Computed values

At the r²SCAN level, the (10$\bar{1}$3) face of yttrium cobalt silicide YCoSi in P6$_{3}$/mmc shows a surface energy per unit area of 1.5 J/m2.
According to r²SCAN, the (111) face of Zr$_{2}$IrPd$_{5}$ intermetallic in P4/mmm has a surface energy per unit area of 2.1 J/m2.
At the r²SCAN level, the (20$\bar{2}$1) face of yttrium scandium bismuth telluride YSc$_{2}$Bi$_{2}$Te in P6$_{3}$/mmc shows a surface energy per unit area of 0.8 J/m2.
According to r²SCAN, MgPo(10$\bar{1}$0) surface in P6$_{3}$mc has a surface energy per unit area of 0.3 J/m2.